With GGA-PBE, we obtain for orthorhombic KSi2O3N (Ama2, orthorhombic) a cell volume per atom of 14.1 Å^3/atom.

Calculations on monoclinic potassium copper manganese oxide KCuMnO4 (P21/m, monoclinic) with r²SCAN+U yield a cell volume per atom of 13.1 Å^3/atom.

Calculations on monoclinic GaSiBr3 (P21/m, monoclinic) with r²SCAN+rVV10 yield a cell volume per atom of 30.2 Å^3/atom.

Calculations on trigonal AlGeSbO6 (P312, trigonal) with r²SCAN yield a cell volume per atom of 9.7 Å^3/atom.

Calculations on orthorhombic uranyl dibromide (Pnma, orthorhombic) with r²SCAN+U yield a cell volume per atom of 23.7 Å^3/atom.

Calculations on cubic sodium europium rhenium hydride NaEu2ReH6 (Fm-3m, cubic) with r²SCAN yield a cell volume per atom of 11.7 Å^3/atom.

Calculations on orthorhombic rubidium lead trichloride (Cmcm, orthorhombic) with r²SCAN+rVV10 yield a cell volume per atom of 29.7 Å^3/atom.

Calculations on CeEu2AuO6 (P-1) with r²SCAN yield a cell volume per atom of 14.6 Å^3/atom.

With r²SCAN, we obtain for orthorhombic gadolinium ditelluride (Cmcm, orthorhombic) a cell volume per atom of 31.6 Å^3/atom.

Calculations on hexagonal nickel copper boride Ni6CuB3 (P63mc, hexagonal) with GGA-PBE yield a cell volume per atom of 9.3 Å^3/atom.

With r²SCAN, we obtain for orthorhombic cesium rubidium potassium bromide CsRb2K2Br5 (Immm, orthorhombic) a cell volume per atom of 40.9 Å^3/atom.

With GGA-PBE, we obtain for orthorhombic europium manganese chloride EuMnCl4 (Cmcm, orthorhombic) a cell volume per atom of 31.4 Å^3/atom.

With r²SCAN, we obtain for tetragonal tungsten nickel carbide W2NiC2 (I4/mmm, tetragonal) (no spin) a cell volume per atom of 10.9 Å^3/atom.

Calculations on NaCo2Ge2 (I4/mmm) with r²SCAN yield a cell volume per atom of 15.5 Å^3/atom.

With r²SCAN+rVV10, we obtain for Ba2TaRhSe6 (P-3m1) a cell volume per atom of 25.8 Å^3/atom.

Calculations on monoclinic radium palladium selenide Ra3PdSe5 (P21/m, monoclinic) with r²SCAN+rVV10 yield a cell volume per atom of 33.2 Å^3/atom.

Calculations on tetragonal potassium copper cobalt selenide KCuCoSe2 (I-4m2, tetragonal) with r²SCAN yield a cell volume per atom of 22.0 Å^3/atom.

Calculations on monoclinic vanadium dioxide fluoride (Cc, monoclinic) with r²SCAN+U+rVV10 yield a cell volume per atom of 11.6 Å^3/atom.

Calculations on monoclinic sodium hafnium selenide Na2HfSe3 (C2/m, monoclinic) with r²SCAN yield a cell volume per atom of 23.7 Å^3/atom.

Calculations on ScReOs (Cmcm) with r²SCAN yield a cell volume per atom of 16.8 Å^3/atom.

Calculations on tetragonal iron tin fluoride FeSnF4 (I4, tetragonal) with r²SCAN+U yield a cell volume per atom of 20.8 Å^3/atom.

Calculations on HgC2H6 (Pnnm) with r²SCAN+D3 yield a cell volume per atom of 10.7 Å^3/atom.

With r²SCAN, we obtain for monoclinic beryllium boride BeB7 (Cm, monoclinic) a cell volume per atom of 7.3 Å^3/atom.

Calculations on Na2AgI4 (P-1) with r²SCAN yield a cell volume per atom of 34.6 Å^3/atom.

Calculations on Au2MnIn (Fm-3m) with GGA-PBE yield a cell volume per atom of 18.3 Å^3/atom.

With r²SCAN, we obtain for orthorhombic sodium copper chloride NaCuCl3 (Pnma, orthorhombic) a cell volume per atom of 21.0 Å^3/atom.

With r²SCAN+U, we obtain for rhombohedral cadmium manganese oxide CdMnO2 (R-3m, rhombohedral) a cell volume per atom of 12.0 Å^3/atom.

Calculations on cubic potassium manganese oxide K4Mn3O8 (Pn-3m, cubic) with r²SCAN+U yield a cell volume per atom of 15.3 Å^3/atom.

Calculations on tetragonal nickel molybdenum oxide NiMo2O6 (P42/mnm, tetragonal) with r²SCAN+U yield a cell volume per atom of 11.0 Å^3/atom.

Calculations on monoclinic RbRu2O4F3 (C2, monoclinic) with r²SCAN+rVV10 yield a cell volume per atom of 14.2 Å^3/atom.

Calculations on monoclinic Cs4EuSi2Te6 (C2, monoclinic) with GGA-PBE yield a cell volume per atom of 44.0 Å^3/atom.

Calculations on Mn2Rh4AlSb (P4/mmm) with r²SCAN yield a cell volume per atom of 14.5 Å^3/atom.